Computed values

| crystal | symmetry | case | functional | lowest zone-center optical phonon frequency (negative if imaginary) [cm⁻¹] |
|---|---|---|---|---|
| C8H18N2Te4 | C2/m | external pressure of 1 GPa | rVV10 | -53.87 |